[r2SCAN+rVV10] AlP (110)/Bi2Te3 (0001) interface: separation work = 0.294 J/m², minimum atom–atom distance between film and substrate = 2.98 Å, interface dipole Δ = 0.581 eV
[r2SCAN+rVV10] LaFeO3 (110)/TiO2 (101) (P42/mnm) interface: separation work = 1.88 J/m², minimum atom–atom distance between film and substrate = 1.81 Å, interface dipole Δ = -1.77 eV